DFT-r2SCAN gives Ag<sub>4</sub>HfF<sub>10</sub> (I4/m) a magnetisation of 0.12 T and a spin polarisation at Fermi level of -100 %.